Simulation summary

ordered GeSe0.25Te0.75 (space group Pm, No. 6) (-1.6% uniaxial deformation along [100]) was studied in HSE12s, where its computed lowest direct bandgap equals 0.630 eV. Within HSEsol, kyanite (Al2SiO5) (space group P-1, No. 2) ((100) biaxial strain, ε = -3.6%) is found to have a computed lowest direct bandgap of 8.168 eV. In experiments on unstrained Al2SiO5 (kyanite, P-1), the band gap is 9.4 eV (300 K, normal-incidence specular reflectance). Ag2TiTe3 (space group Cmc21) was studied in HSE, where its computed lowest direct bandgap equals 0.917 eV. Within M05-2X, Al2Se5 (space group C2/m, No. 12) (external pressure of 4.5 GPa) is found to have a computed lowest direct bandgap of 4.332 eV. Within r²SCAN, Sr2NaAuO4 (space group P4/mmm) is found to have a computed lowest direct bandgap of 1.836 eV. Within HSE, In3BP4 (space group Amm2, No. 38) is found to have a computed lowest direct bandgap of 0.726 eV. Within HSE, CsNaInBi (space group R3m, No. 160) is found to have a computed lowest direct bandgap of 0.933 eV. Within DFT-LDA, C4H10NO5Re (space group Pca21) is found to have a computed lowest direct bandgap of 3.693 eV. BaAl2Ga2O7 (space group P63/m) (at 1.5 GPa) was studied in r²SCAN, where its computed lowest direct bandgap equals 4.807 eV. C7H6ClNO2 (space group P-1, No. 2) (external pressure of 4.5 GPa) was studied in optB86b-vdW, where its computed lowest direct bandgap equals 3.257 eV. Sb2S3 (space group R-3c) was studied in PBE0, where its computed lowest direct bandgap equals 2.365 eV. In the lab, Sb2S3 (Pnma) shows a smallest direct gap of 1.72 eV (single crystal, optical absorption). Within HSE, TaFeSb (space group P63mc) (on the lattice of ZrFeSb) is found to have a computed lowest direct bandgap of 0.346 eV. Within r²SCAN+D3(BJ), C2H6Cd (space group P21/c, No. 14) is found to have a computed lowest direct bandgap of 4.258 eV. MoF6 (space group Im-3m, No. 229) (external pressure of 6 GPa) was studied in rev-vdW-DF2, where its computed lowest direct bandgap equals 4.177 eV. Within GLLB-SC, CdZn5STe3Se2 (space group Pm) (on the lattice of MgZn5STe3Se2) is found to have a computed lowest direct bandgap of 1.477 eV. Within r²SCAN, CuCdHgGaS4 (space group I-4, No. 82) is found to have a computed lowest direct bandgap of 0.604 eV.